Computed values

* oxygen-vacancy–hydrogen complex near the interface of an amorphous HfO2 film on amorphous InGa3Zn2O8, 1.4 Å from interface 1 on the amorphous InGa3Zn2O8 side: TASK (remark: one site in one model; a metastable level in HSE06; the passivant doesn't stay bonded at the defect; includes a wider rearrangement of the stack; the same calculation in HSE06 missed its lab check) transition level above valence band of amorphous InGa3Zn2O8 (+2/+1) 1.64 eV
* interstitial O near the interface of amorphous Al2O3 on amorphous InGa3Zn2O8, 2.9 Å into the amorphous Al2O3 from interface 2, bonded to 4 Al at charge +2, bonded to 3 Al at charge -2: TASK (remark: one site in one model; the glass itself may hold the carrier; the same calculation in HSE06 missed its lab check) transition level above valence band of amorphous InGa3Zn2O8 (0/-2) 0.98 eV